Computed values

## clean In$_{0.5}$Ga$_{0.5}$As(110) surface after uptake of 5.5 Cl atoms/nm², 1.46 nm² cell
r2SCAN+rVV10 results
remark: a rebuilt layer, which a real surface needn't reach; from a provisional projection; the alloy is an ordered stand-in
mean ICOHP in the starting surface of the indium–arsenic back bonds that remain intact, surface In subsequently bonded to 1 added Cl: -4.36 eV
final-state average ICOHP of the unbroken back bonds to As of surface In atoms having 1 added Cl neighbours: -4.39 eV